{"compound": "Zr4Ta4Rh", "space_group": "I4/mmm", "method": "r2SCAN-L", "remark": "doubtful: it includes the strain energy of another functional's geometry", "ΔE_mix vs. I4/mmm Zr8Rh and I4/mmm Ta8Rh [meV atom⁻¹]": 175.5}